Calculated properties

At the PET-OMat-S (machine-learned potential) level, CrV3Te6 in No. 148 shows a Voigt–Reuss–Hill shear modulus of 17.96 GPa, an isotropic Young's modulus in the Voigt–Reuss–Hill (VRH) scheme of 47.81 GPa, a second-order elastic constant C11 of 74.88 GPa, a second-order elastic constant C12 of 44.10 GPa, a second-order elastic constant C13 of 31.82 GPa and a second-order elastic constant C33 of 64.01 GPa.